Simulation summary

C11H7ClO3 (P-1) was studied in r2SCAN+rVV10, where its mean Bader charge (C) equals 0.29 e, its mean Bader charge (H) equals 0.09 e, its mean Bader charge (O) equals -1.18 e and its mean Bader charge (Cl) equals -0.25 e.